Calculated properties

Task: estimate the r2SCAN result for Sr3Pb2MgO8 [Pm].
Answer: magnetic moment 0.00 μB per atom

Q: What does LAK give for Be3 Nb2 Si1 [Fmmm, orthorhombic]?
A: The magnetic moment is 0.00 μB per atom.

Task: estimate the r2SCAN result for Nb2 Ru1 Ta3 [C2/m, monoclinic].
Answer: magnetic moment 0.00 μB per atom

Q: What does r2SCAN give for Heusler LiAg<sub>2</sub>In?
A: The magnetic moment is 0.00 μB per atom.